RbKCdPb (space group Ama2, #40); r²SCAN; theoretical spin-orbit-corrected direct band-gap energy: 0.57 eV
Hf4TaN4 (space group I4/m, #87); r²SCAN; hyperbolic window width: 0.00 eV; average imaginary part of the interband relative permittivity (800–2500 nm): 39
Ti3Nb2Pd (space group P4/mmm, #123); r²SCAN; product of resistivity and electron mean free path along the least favourable axis: 27.9 ×10⁻¹⁶ Ω m²
PrAgAs2 (space group Pnma, #62); r²SCAN; interband ε_2 at 3 eV: 15; interband ε_2 at 5 eV: 8.7